1. Cs4Ba3Bi(CO3)4SeF3 (space group Pmm2): HSE06 with spin-orbit coupling direct–fundamental bandgap difference ΔE_g in HSE06 with SOC 0.00 eV
2. lead carbonate (space group P3₂21, #154): HSE06 with spin-orbit coupling direct–fundamental bandgap difference ΔE_g in HSE06 with SOC 0.11 eV, valence-band-edge valley splitting calculated with HSE06 14 meV, HSE06 Rashba fraction of the CBM spin texture 16 %